DFT results

When a full inhibitor layer of isopropanol (bound by iPrOH + OH* → C3H7O* + H2O) on a-Al2O3 slab with 7.2 surface OH per nm² (lateral cell area 1.11 nm², 3.6 molecules per square nanometre) is calculated with HSE06-D3(BJ)//r2SCAN+rVV10 (remark: r2SCAN+rVV10 missed its lab check on layers' densities and losses; one patch of a glass that a learned potential made; the slab has a lower form), the mean per-molecule reaction energy (ΔE) is -0.26 eV and the reaction energy of putting back the most weakly held molecule is -0.17 eV.
We ran optB88-vdW//r2SCAN+rVV10 on a full inhibitor layer of methanethiol (bound by MeSH → CH3S* + ½ H2) on TiN(100) (clean surface) (lateral cell area 1.78 nm², 6.2 molecules per square nanometre) (remark: r2SCAN+rVV10 missed its lab check on layers' densities and losses; its electronic state is in doubt) and found that its mean per-molecule reaction energy (ΔE) is -1.17 eV and its reaction energy of putting back the most weakly held molecule is -0.64 eV.